First-principles data

wurtzite aluminum nitride (P63mc), B substitutional on N (B_N), charge state -2 | DFT-r2SCAN | separation between the boron atom and each of its 3 nearest aluminum atoms: 1.93 Å | B–Al stretching force constant for the 3 nearest Al neighbors: 14.7 eV/Å² | d(B–Al) for the 4th nearest Al atom: 1.99 Å | B–Al stretching force constant for the 4th nearest Al atom: 10.8 eV/Å² | d(B–Al) for the 5th nearest Al atom: 2.47 Å | B–Al stretching force constant for the 5th nearest Al atom: -1.8 eV/Å²
aluminum antimonide (F-43m), B substitutional on Sb (B_Sb), charge state -2 | DFT-PBEsol | separation between the boron atom and each of its 4 nearest aluminum atoms: 2.12 Å | B–Al stretching force constant for the 4 nearest Al neighbors: 6.7 eV/Å²